Computed values

crystal & symmetry & system & method & remark & result \\
\hline
K1 La2 Nb1 O6 & C2/m & -2% biaxial strain in the (001) plane & HSE06 & without LO-TO splitting & highest Γ-point phonon frequency 817 cm^-1 \\
Ag4 B1 C1 & P4/mmm & - & r2SCAN+rVV10 & doubtful: it includes the strain energy of another functional's geometry & alloy formation enthalpy from the Fm$\bar{3}$m parent compounds Ag$_2$B and Ag$_2$C -4.010 meV atom⁻¹ \\
HfZrV10 & C2/m & -1.6% biaxial strain in the (001) plane & r2SCAN & - & longest Zr bond length in the first coordination shell 3.131 Å; lattice strain Δd/d$_0$ of the (001) planes 2.347 % \\
KYLuF7 & Amm2 & - & SevenNet-0 (machine-learned potential) & - & atomic volume 17 Å³/atom \\
Cd1 Pb3 Se4 & R$\bar{3}$m & - & optB88-vdW & - & computed electronic band gap 0.4 eV \\
Al1 Pd8 & I4/mmm & - & HSE12 & - & computed electronic band gap 0.0 eV \\
Cs3 Nb1 Se1 Te3 & R3m & - & WC & - & computed electronic band gap 1.4 eV \\
SrMg2P2O8 & R-3 & - & r2SCAN & - & atomic volume 11 Å³/atom \\